DFT results

Lu6Nb3C8 (space group P1, #1) was studied in r2SCAN meta-GGA, where its compression modulus equals 135 GPa. Within r2SCAN meta-GGA, PaPt2In (space group P6_3/mmc, #194) is found to have a total magnetic moment per atom of 0.00 μB per atom. The (210) surface of zinc-blende GeC (space group F-43m) was studied in r2SCAN meta-GGA, where its ionisation energy equals 5.00 eV. Within HSE06 hybrid DFT, Sr3IrO6 (space group Pa-3, #205) is found to have a computed smallest direct gap of 1.87 eV. InMo3S3 (space group P6_3/m, #176) was studied in a learned potential, on slabs that it relaxed and DFT didn't, where its area-weighted surface energy of the Wulff shape (MLIP-relaxed slabs, no DFT relaxation) equals 0.40 J m⁻², its percentage area of the dominant form in the equilibrium habit, from slabs optimised with a machine-learned interatomic potential and not DFT equals 84 %, its flatness of the equilibrium crystal shape from slabs relaxed with a machine-learning potential rather than DFT equals 1, its elongation of the Wulff construction from slabs optimized with a machine learning interatomic potential but not with DFT equals 4.62 and its Wulff shape sphericity (MLIP-relaxed slabs, no DFT relaxation) equals 0.73. Within r2SCAN+rVV10, SrTeSe2 (space group P-42_1m, #113) is found to have a shear modulus of 26 GPa and a modulus of elasticity of 64 GPa. Re2BC (space group P-3m1, #164) was studied in DFT (PBEsol), where its cell volume per atom equals 10.1 A^3/atom. Within r2SCAN+rVV10, Pt18Te17 (space group Cm, #8) is found to have a shear modulus of 25 GPa and a modulus of elasticity of 65 GPa.